{"compound": "B1 Ga1 P2(11-20)", "space_group": "P3m1", "system": "3.5 Å film", "method": "r²SCAN", "ionization potential [eV]": 5.72}
{"compound": "Al1 H1 Si1 Sr1", "system": "(11-20)-cut slab, about 8 Å thick, with Br for the outermost H", "method": "r²SCAN", "ionization potential [eV]": 4.52}
{"compound": "Ca1 F1 H1 O1(010)", "space_group": "Pmn2_1", "system": "11.1 Å film", "method": "rVV10", "ionization potential [eV]": 6.80}
{"compound": "Al2 Ga1 In1 N4(010)", "space_group": "C2/m", "system": "6.0 Å film", "method": "HSE06", "ionization potential [eV]": 5.11}
{"compound": "As2 Ba1 Se6 Te2(110)", "space_group": "P-1", "system": "8.6 Å film", "method": "r²SCAN", "ionization potential [eV]": 5.04}
{"compound": "S2 Sb1", "space_group": "C2/m", "system": "2D sheet, 1 layer", "method": "r2SCAN+D4", "ionization potential [eV]": 4.97}
{"compound": "MgSnN2 (magnesium tin nitride)", "space_group": "Pna2_1", "system": "(100) slab, 14.8 Å film", "method": "PBEsol", "ionization potential [eV]": 4.78}
{"compound": "In1 Sb1 Se3", "space_group": "P3m1", "system": "2D sheet, 2 layers", "method": "r2SCAN+D3(BJ)-ATM", "remark": "doubtful", "ionization potential [eV]": 4.95}
{"compound": "B1 Ga4 P5(11-20)", "space_group": "R3m", "system": "3.7 Å film", "method": "HISS", "ionization potential [eV]": 6.28}
{"compound": "Mn1 O4 Pd1", "system": "2D sheet", "method": "PBEsol", "ionization potential [eV]": 7.55}
{"compound": "ordered Cs0.75Na0.25Te(010)", "space_group": "Immm", "system": "6.5 Å film", "method": "r2SCAN+D3(BJ)", "ionization potential [eV]": 3.04}
{"compound": "Cs1 La2 O4 Rb1(11-20)", "space_group": "P-6m2", "system": "9.3 Å film", "method": "N12", "ionization potential [eV]": 2.27}
{"compound": "Bi1 O6 Sc1 Sr2(11-20)", "space_group": "R-3", "system": "5.8 Å film", "method": "r²SCAN", "ionization potential [eV]": 5.71}
{"compound": "Ba2 Bi1 Hg1 Sb1(100)", "space_group": "Cmc2_1", "system": "9.8 Å film", "method": "HISS", "ionization potential [eV]": 4.03}
{"compound": "Cl1 H2 Y1(11-20)", "space_group": "P6/mmm", "system": "11.4 Å film", "method": "r²SCAN", "ionization potential [eV]": 5.01}
{"compound": "Br1 H2 Lu1", "system": "neutral V_Br center in a sheet, 32-atom cell", "method": "HSE12", "ionization potential [eV]": 4.50}
{"compound": "GaSF", "space_group": "P3m1", "system": "sheet, 2 layers", "method": "HISS", "remark": "doubtful", "ionization potential [eV]": 4.56}
{"compound": "SrCuInS3", "space_group": "P21/m", "system": "(001) surface, 8.1 Å film", "method": "r2SCAN+D3(BJ)-ATM", "ionization potential [eV]": 4.89}
{"compound": "CaAl2Te4", "system": "(100) film, about 12 Å thick (on the ordered crystal's own axes), with Se for the outermost Te", "method": "HSE12", "ionization potential [eV]": 6.27}
{"compound": "Hf2ZrSiC4", "space_group": "P3m1", "system": "(11-20) surface, 3.5 Å film", "method": "r²SCAN", "ionization potential [eV]": 3.67}
{"compound": "Cd2 O1 Te1(110)", "space_group": "I-42d", "system": "6.1 Å film", "method": "TM", "ionization potential [eV]": 5.25}
{"compound": "Hf1 Pt4 S2 Se8", "space_group": "Cm", "system": "2D sheet, 2 layers", "method": "r2SCAN+D3(BJ)", "remark": "doubtful", "ionization potential [eV]": 5.44}
{"compound": "Cu1 F1 S1 Sr1(100)", "space_group": "P4/nmm", "system": "13.6 Å film", "method": "HISS", "ionization potential [eV]": 4.75}
{"compound": "CoAlCl6", "space_group": "C2", "system": "sheet, 2 layers", "method": "r2SCAN+rVV10", "ionization potential [eV]": 7.49}
{"compound": "As1 Ba1 F1 Hg1(100)", "space_group": "P4/nmm", "system": "6.7 Å film", "method": "HSE06", "ionization potential [eV]": 3.73}
{"compound": "F6 Ni1 Sn2", "space_group": "P-3", "system": "2D sheet, 2 layers", "method": "rVV10", "ionization potential [eV]": 6.53}
{"compound": "Cd1 Hg1 S1 Se1(100)", "space_group": "Pmn2_1", "system": "8.5 Å film", "method": "HISS", "ionization potential [eV]": 6.62}
{"compound": "Mo1 Re1 S4", "system": "2D sheet", "method": "r²SCAN", "ionization potential [eV]": 4.92}
{"compound": "Al1 As4 B1 Ga2(11-20)", "space_group": "R3m", "system": "5.8 Å film", "method": "BEEF-vdW", "ionization potential [eV]": 4.92}
{"compound": "Ga3 In2 P2 Sb3(010)", "space_group": "Cm", "system": "4.2 Å film", "method": "r²SCAN", "ionization potential [eV]": 5.26}
{"compound": "In2SiS3", "space_group": "P-1", "system": "sheet, 1 layer", "method": "r2SCAN+rVV10", "ionization potential [eV]": 5.36}
{"compound": "Al5PAsSb3", "space_group": "R3m", "system": "(11-20) surface, 8.4 Å film", "method": "mTASK", "ionization potential [eV]": 5.35}